When C18H16O2 (P2_1/c, No. 14) is calculated with r²SCAN+rVV10, the theoretical band gap Eg is 2.69 eV.
We ran DFT-HSE06 on Ba2ScHO3 (P4/nmm, No. 129) and found that its theoretical band gap Eg is 4.91 eV.